Simulation summary

Compound & System & Theory & Remark & Energy change on ligand uptake [eV] \\
\hline
amorphous GaF3 & reaction Ga* + F* + Al(CH3)3(g) → Ga(CH3)* + AlF(CH3)2(g) at a top Ga atom (originally bonded to 5 F), 1.39 nm² cell & rev-vdW-DF2//r2SCAN+rVV10 & not checked against measurements; one site of one small amorphous model & -1.84 \\
chlorinated monoclinic HfO2(-111), with 9.2 Cl per nm² & reaction Hf(hfac)3* + Cl* + Hhfac(g) → Hf(hfac)4* + HCl(g) at a top Hf atom (originally bonded to 4 O and 3 Cl), 1.31 nm² cell & RPBE//r2SCAN+rVV10 & not checked against measurements; a state may be metastable; crowded by its periodic images; includes the strain of a crowded layer; may include a rearrangement of the surface & 0.45 \\
(101̄0) surface of fluorinated wurtzite-type ZnO, 11.9 F atoms/nm² & reaction ZnH* + F* + H2(g) → ZnH2* + HF(g) at a top Zn atom (originally bonded to 4 F and 1 O), 1.34 nm² slab cell & rev-vdW-DF2//r2SCAN+rVV10 & not checked against measurements; a state may be metastable; the surface is metastable, as it has a lower form & 0.67 \\
beta-ZrF₄ (1̄11) & reaction Zr(hfac)* + F* + Hhfac(g) → Zr(hfac)2* + HF(g) at a top Zr atom (originally bonded to 6 F), 1.80 nm² slab cell & rev-vdW-DF2//r2SCAN+rVV10 & not checked against measurements & 0.18 \\
am-Al₂O₃ with 7.2 F per nm² of surface & reaction AlI2* + F* + SiI4(g) → AlI3* + SiFI3(g) at a top Al atom (originally bonded to 2 O and 2 F), 1.11 nm² slab cell & rev-vdW-DF2//r2SCAN+rVV10 & not checked against measurements; a state may be metastable; one patch of a glass that a learned potential made; the surface is metastable, as it has a lower form & 0.78 \\
β-ZrF4(100) & reaction Zr(OCH3)3* + F* + CH3OH(g) → Zr(OCH3)4* + HF(g) at a top Zr atom (originally bonded to 6 F), 1.54 nm² cell & HSE06-D3(BJ)//r2SCAN+rVV10 & not checked against measurements; a state may be metastable & 0.47 \\
amorphous form of AlF₃ & reaction Al(Me2amd)2* + F* + H(Me2amd)(g) → Al(Me2amd)3* + HF(g) (Me2amd = N,N'-dimethylacetamidinate) at a top Al atom (originally bonded to 5 F), 1.39 nm² slab cell & rev-vdW-DF2//r2SCAN+rVV10 & not checked against measurements; a state may be metastable; one site of one small amorphous model & 1.30 \\
m-HfO₂(1̄11) fluorinated to 18.3 F per nm² & reaction Hf(NMe2)* + F* + Ga(NMe2)3(g) → Hf(NMe2)2* + GaF(NMe2)2(g) at a top Hf atom (originally bonded to already come out onto the surface, 6.3 Å from its site, and has 6 F), after surface restructuring, in a cell of 1.31 nm² & RPBE//r2SCAN+rVV10 & not checked against measurements; the surface has many rebuilt forms, and lower ones may exist; the surface is metastable, as it has a lower form & 0.77 \\
LaF₃(0001) facet & reaction La(Me2amd)2* + F* + H(Me2amd)(g) → La(Me2amd)3* + HF(g) (Me2amd = N,N'-dimethylacetamidinate) at a top La atom (originally bonded to 9 F), 1.33 nm² slab cell & RPBE//r2SCAN+rVV10 & not checked against measurements; a state may be metastable; crowded by its periodic images & 3.23 \\
CuCl₂(001) facet & reaction Cu* + pyridine(g) → Cu(py)* (py = pyridine) at a top Cu atom (originally bonded to 4 Cl), 1.67 nm² slab cell & HSE06-D3(BJ)//r2SCAN+rVV10 & not checked against measurements; a lower magnetic state may exist; a state may be metastable & -0.26 \\
amorphous form of HfOF₂ & reaction Hf* + F* + HBr(g) → HfBr* + HF(g) at a top Hf atom (originally bonded to 6 F), 1.39 nm² slab cell & rev-vdW-DF2//r2SCAN+rVV10 & not checked against measurements; one site of one small amorphous model & 0.29 \\
(110) face of rutile TiO₂ without adsorbates & reaction Ti(OCH3)* + CH3OH(g) → Ti(OCH3)2* + H* (on O) at a top Ti atom (originally bonded to 5 O), 1.15 nm² slab cell & HSE06-D3(BJ)//r2SCAN+rVV10 & not checked against measurements; a state may be metastable; sensitive to the slab's thickness & -0.11 \\